Calculations on the complex formed by arsenic-site tellurium and a hydrogen interstitial (Te_{As}–H_{i}) in cubic aluminum arsenide (charge 0, C3v symmetry, local vibrational mode: the 2nd highest of 2, a bend or wag of H across its bond to Al, 2-fold degenerate) with r2SCAN yield a harmonic wavenumber of 739 cm-1, a harmonic wavenumber (64-site cell, one k-point) of 760 cm-1 and a harmonic wavenumber (D in place of the defect's H) of 534 cm-1.
With HSE06 on r2SCAN geometries, we obtain for an O atom (bonded to 3 In at 2.07 to 2.15 Å) in amorphous In-Ga mixed oxide with a molar In-to-Ga ratio of 3:1 (melt-quench model no. 6, without defects) (remark: such values missed their lab check; a learned potential made the glass) a quadrupole coupling C_Q of ¹⁷O of 4.92 MHz.
Calculations on an O atom (bonded to H and C; donating an H bond to O) of intact adsorbed 2,2,6,6-tetramethyl-3,5-heptanedione (enol) on Ru(0001), with a quarter layer of O in hcp hollows (2×2) (coverage 0.57 per nm²) with RPBE ΔSCF on r2SCAN+rVV10 geometries (remark: its lab check passed, but had no case like this) yield a core-level O 1s binding energy (from the Fermi level, calibrated to one measured line) of 532.62 eV.
With a mean-field microkinetic model on optB88-vdW//rev-vdW-DF2 (worse than guessing on published processes), we obtain for thermal ALD of NiAl on Al/Ni-terminated NiAl(110) from Ni(iPr-dad)2, then Al(N(CH3)2)3, then H2 (doses: 10 Pa for 2 s then 100 Pa for 10 s then 100 Pa for 10 s, with 5 s purges, iPr-dad: 1,4-diisopropyl-1,4-diazabutadiene) (remark: this model missed its lab check; the model has no sink for the precursor's carbon, so any that stays limits growth; growth, off the film's composition, with solid AlN favoured; the amount may depend on the film's assumed reach; the co-reactant alone keeps depositing its own metal) a net Al growth per cycle (400 °C) of 6.7 atoms/nm².
Calculations on the H adatom on Al/Rh-terminated RhAl(110) at an initial Cl coverage of 6.9 nm⁻² (A = 1.01 nm²) with rev-vdW-DF2 yield a net Bader charge on the adsorbate of -0.32 e, a work function change on adsorption of 0.01 eV and a highest harmonic wavenumber of the adsorbate of 1109 cm-1.
With PBE0-D3(BJ)//ωB97X-D3(BJ), we obtain for the gas-phase ion-pair formation e⁻ + Hf(OMe)4(SMe2) → Hf(OMe)4⁻ + Me2S⁺ + e⁻ (remark: not checked against measurements) a thermochemical threshold energy at 0 K of 9.55 eV.
With HSE06, we obtain for an O vacancy near the interface of SiO2 with the polar basal-plane faces of 4H-SiC, model 3 (amorphous SiO2 on 4H-SiC(000-1) (C face), interface no. 2, 2.3 Å from the interface into the SiO2, site with 2 Si nearest neighbours) (remark: one site in one model; a metastable level; this method missed its lab check) a vertical level above valence band of 4H-SiC (charge +2 to +1) of 1.36 eV, a relaxation energy after the vertical transition (charge +2 to +1) of 1.26 eV and a mass-weighted displacement ΔQ between the charge states (+2/+1) of 1.8 amu^½ Å.
With RPBE + harmonic transition-state theory on rescaled r2SCAN geometries and vibrations, we obtain for nitrogen interstitial migration in vanadium aluminum carbide (space group P6_3/mmc) (direction of highest diffusivity, in the (001) plane, exposed to N2 at 1 bar, treated as a dilute solid solution with no compound precipitation) (remark: not checked against measurements; one saddle of the network is mostly a move of host atoms, with an assumed prefactor) a log10 of the permeability in atoms/(m s) (100 °C) of -4.2, a log10 of the permeability in atoms/(m s) (400 °C) of 5.6 and a log10 of the permeability in atoms/(m s) (800 °C) of 10.2.
Calculations on a knocked-on nitrogen atom in gallium(III) nitride (space group P6_3mc) (wurtzite-type, 192-atom supercell at 0 K, one trajectory with recoil energy 17.2 eV, recoil atom 4-fold coordinated by Ga, moving away from one bonding partner ~3° off their bond axis, 68° from head-on with a bonding partner, polar angle 107° from c, N atom 4.3 Å along the launch line and 1.4 Å off it) with r2SCAN molecular dynamics yield a kinetic energy of the struck atom (at 26.07 fs) of 3.53 eV, a kinetic energy of the struck atom (at 39.26 fs) of 2.07 eV, a kinetic energy of the struck atom (at 58.87 fs) of 0.78 eV, a kinetic energy of the struck atom (at 86.38 fs) of 0.40 eV, a kinetic energy of the struck atom (at 132.28 fs) of 0.48 eV and a kinetic energy of the struck atom (at 196.45 fs) of 0.71 eV.
Calculations on a shorted capacitor of polar (Pca21) ZrO2 (111) between Ru(0001) electrodes (6 cation planes thick, hcp Ru strained to fit the film, abrupt single-domain model, polarization counted from cubic fluorite, with 1/2 O removed and 1/2 N added for each outermost cation at its top interface, polarized toward the top interface) with PBEsol with a finer k-mesh on r2SCAN+rVV10 geometries (remark: the same calculation in HSE06 missed its lab check) yield an electron barrier (interface that the polarization points away from) of 1.34 eV, an electron barrier (interface that the polarization points toward) of 1.25 eV, a hole barrier (interface that the polarization points away from) of 2.47 eV and a hole barrier (interface that the polarization points toward) of 2.57 eV.
With PBEsol ΔSCF on r2SCAN geometries, we obtain for the complex formed by boron-site carbon and a hydrogen interstitial (C_{B}–H_{i}) in boron nitride (space group F-43m) (charge -2, atom: B with 3 N at 1.46 to 1.60 Å and 1 C at 1.59 Å, 1.6 Å from the defect) (remark: such values missed their lab check, which had only other elements) a core-level B 1s binding-energy shift (relative to the perfect crystal) of -2.79 eV.
Calculations on a hydrogen interstitial (H_{i}) in theta-aluminum oxide (total magnetic moment 1 μB for q = 0 and 0 μB for q = -1) with HSE06 + one-dimensional multiphonon theory (remark: one charge is never the lowest (negative U); near or past the s-wave limit, so it only shows fast capture; such values missed their lab check badly, and real capture can be far faster) yield a direct multiphonon capture cross-section at 300 K (hole capture at charge -1) of 1.9e-14 cm², a direct multiphonon capture cross-section at 150 K (hole capture at charge -1) of 3.3e-14 cm², a direct multiphonon capture cross-section at 450 K (hole capture at charge -1) of 1.7e-14 cm², a direct multiphonon capture coefficient at 300 K (hole capture at charge -1) of 8.6e-08 cm³/s and an activation energy of the capture cross-section near 300 K (hole capture at charge -1) of -0.01 eV.
Calculations on a C atom (in a molecule with no bond to the surface; bonded to 3 H and C; one of 4 alike) of intact adsorbed Zr(NEtMe)4 on α-cristobalite SiO2(101) surface with 2.4 OSi(CH3)3 and 2.4 OH groups per nm² (surface coverage 0.61 nm⁻²) with r2SCAN on r2SCAN+rVV10 geometries (remark: one of several forms of this termination) yield a Bader charge of C (ground state) of 0.06 e, a Bader charge of C (with the core hole, counting its charge) of -1.09 e, an adsorbate's gain of Bader electrons with the core hole (which overstates the charge transfer) of 0.05 and a range of the initial-state C 1s shifts over the like atoms (highest less lowest) of 0.43 eV.
Calculations on the second transition state in the aqueous cleavage of the Si-Ge bond of Si(OH)2-Ge on an edge of a ten-atom cage cut from silicon and capped with H, as on a (100) face, with Si elsewhere (a cluster model of SiGe) by OH⁻ (3 further explicit waters, etchant at 1 mol/L, associative path; at this point: Si-Ge breaks) with ωB97M-V/SMD//B3LYP-D4 yield a Si-Ge Wiberg bond order (bond to the leaving group) of 0.30, an intrinsic atomic orbital charge on the central Si of 1.43 e and an intrinsic atomic orbital charge on the leaving Ge of -0.39 e.
With r2SCAN, we obtain for diffusion of the interstitial C along the coincidence interface of C54 TiSi2(001) with bcc Ta(110) (matched at 6:15 surface cells, rotated by 10.7°, Ta strained by 1.6% and 0.2%, with a the shortest axis and c the longest) (remark: this method missed its lab check; an idealized interface; the defect probably lies lower away from the interface) a migration barrier (along [110]) of 1.82 eV, a migration barrier (in the plane, perpendicular to [110]) of 1.82 eV, a migration barrier in the easiest direction minus the bulk's of 0.84 eV and a migration barrier in the easiest direction minus the bulk's, plus the segregation energy of -2.36 eV.
With r2SCAN, we obtain for Si at the Σ9 (114)[1-10] symmetric tilt grain boundary in fcc Ir (segregant areal density 0.8 nm^-2) (remark: this method missed its lab check; a lower structure may exist) a segregation energy from its most stable site in bulk Ir (negative if bound) (most stable site) of -0.89 eV.
With rev-vdW-DF2, we obtain for an ordered monolayer of the carboxylic acid C7H5F9O2 (R-COOH → RCOO* + H*, R = 1H,1H,2H,2H-perfluorohexyl, H* on a surface anion) on HfO2(-111) (monoclinic, clean surface) (surface density 3.44 molecules per nm², 3 in each cell) a number of gauche bonds in the tails of 1 per cell, a mean number of bonds to the surface of 2 per molecule and a mean bond length from the molecule's O to the surface's Hf of 2.22 Å.
Calculations on the band of the antisymmetric Si-N stretch of NH2 bonded to two Si (one mode per cell) at the reacting site after the step N-H* + MoF6 → N-MoF5* + HF on β-Si3N4(0001) with 6.0 NH2 and 6.0 NH per nm² (1.5 nm² cell) with r2SCAN+rVV10 (remark: such values missed their lab check in r2SCAN+rVV10; other bonds also changed, which the equation doesn't show; the product may have lower forms; less sure, as it couples to atoms that were held) yield a harmonic wavenumber of 731 cm-1 and a harmonic wavenumber with D in place of H of 676 cm-1.
Calculations on the reaction F(g) → F(surface) on initially clean Cu(100) after adsorption of 11.8 F atoms per nm² (cell area 1.01 nm²) with rev-vdW-DF2//r2SCAN+rVV10 (remark: r2SCAN+rVV10 missed its lab check; a rebuilt layer, which a real surface needn't reach) yield a mean reaction energy (from zero up to this coverage) of -3.92 eV.
With rev-vdW-DF2//r2SCAN+rVV10, we obtain for the reaction O(surface) + 2 HF(g) → 2 F(surface) + H2O(g) on restructured bare (001) surface of monoclinic ZrO2 following exchange of 2.8 oxygen atoms per nm² for 2 F apiece (cell area 1.07 nm²) (remark: not checked against measurements) a mean reaction energy (from zero up to this coverage) of -2.53 eV and a mean reaction energy (from 0.9 per nm² up to this coverage) of -2.38 eV.
Calculations on an In atom (bonded to 6 O at 2.09 to 2.52 Å) in amorphous 2:1:3 indium-gallium-zinc oxide (melt-quench model no. 3, without defects) with HSE06 on r2SCAN geometries (remark: such values missed their lab check, which had only other elements; a learned potential made the glass) yield a quadrupole coupling C_Q of ¹¹⁵In of 221 MHz.
Calculations on a Zn atom (bonded to 4 O; 3.21 Å from the defect) at an O vacancy with one H 3.5 Å away (charge -1; as H on metal; the missing O was bonded to 3 In and 1 Zn; the metals nearest to the vacant site are Zn at 1.5 Å, Zn at 1.7 Å, Zn at 1.8 Å, Zn at 2.4 Å and Zn at 3.2 Å) in amorphous InGaZnO4 with LAK on r2SCAN geometries (remark: such values missed their lab check; a learned potential made the glass; metals trap two of the electrons, and in HSE06 such forms are almost never as stable as charge +1; includes a lasting rearrangement of the glass) yield a quadrupole coupling C_Q of ⁶⁷Zn of 21.5 MHz.
Calculations on a neutral Te atom on Si's site in bare Si(001)-(2×1) surface, biaxial strain −3.0% (surface supercell of 2.22 nm²) with rev-vdW-DF2//r2SCAN+rVV10 (remark: r2SCAN+rVV10 missed its lab check; may include the trapping of the dopant's carrier) yield a segregation energy from the ninth atomic layer to the second atomic layer (negative if favourable) of -1.22 eV, a segregation energy from the ninth atomic layer to the third atomic layer (between the dimer rows) (negative if favourable) of -0.50 eV, a segregation energy from the ninth atomic layer to the fourth atomic layer (between the dimer rows) (negative if favourable) of -0.49 eV and a segregation energy from the ninth atomic layer to the sixth atomic layer (negative if favourable) of -0.18 eV.
Calculations on a Mo atom (in Cl4Mo; bonded to 4 Cl, and to 4 Pd of the surface) of the adsorbed product of the step MoCl5 → MoCl4* + Cl* on Pd(111) (clean surface) (surface coverage 0.95 nm⁻²) with r2SCAN on r2SCAN+rVV10 geometries (remark: may be in another magnetic state; the product may have lower forms; may include a change of magnetic state) yield a Bader charge of Mo (with the core hole, counting its charge) of 1.15 e, a local spin moment of Mo (with the core hole) of 1.92 μB and an adsorbate's gain of Bader electrons with the core hole (which overstates the charge transfer) of 1.23.